[optB86b-vdW] GeAs2Se [Pmc21]: volume per atom = 23.4 Å^3/atom
[r2SCAN meta-GGA] Ti2CuO(001) slab [P4/nmm]: work function φ = 2.05 eV
[r²SCAN+U] MnTi2O6 [Fddd]: volume per atom = 11.0 Å^3/atom
[r2SCAN meta-GGA] Ti2HgC [P-3m1]: enthalpy of formation = -0.61 eV atom⁻¹
[HSE06 hybrid DFT] Ta12MoO33 [C2]: calculated minimum vertical gap between the valence and conduction bands = 4.12 eV
[r²SCAN+rVV10] Ba2(PO4)I(010) slab [Pbcm], against: Si: semilocal IP = 6.21 eV, electron affinity Eea calculated with a semilocal XC functional = 1.53 eV
[r2SCAN meta-GGA] LiCd2AlTe4(100) slab [I-4]: surface energy per unit area = 0.49 J m⁻²
[r2SCAN meta-GGA] ZrAl2(311) slab [Fd-3m]: work function φ = 4.06 eV
[r²SCAN+rVV10] Sr3N8 [P4/mmm]: G = 15 GPa, elastic modulus = 40 GPa
[rev-vdW-DF2] B1 AgCl: magnetic moment per atom = 0.00 μ_B/atom
[the study of a defect (r²SCAN+rVV10, along one configuration coordinate)] CuMg3AlTe5 [P21], nickel at the copper position (Ni_Cu): acceptor-related photoluminescence bandwidth (room temperature) = 0.24 eV, Huang-Rhys factor of the defect = 6.4
[r2SCAN meta-GGA] Ti9N7(21-1) slab [P-1]: surface energy per unit area = 1.70 J m⁻²
[DD-r²SCANH with spin-orbit coupling] MgHg2CdTe4 [I-42m]: calculated electronic band gap = 0.99 eV
[r²SCAN+rVV10] Cs4Rb2C32Te9 [Pmm2]: volume per atom = 20.9 Å^3/atom
[r2SCAN meta-GGA] Na3SF [Pnma]: volume per atom = 17.1 Å^3/atom
[r²SCAN+rVV10] CaY2O2(105) slab [I4/mmm]: surface energy per unit area = 0.84 J m⁻²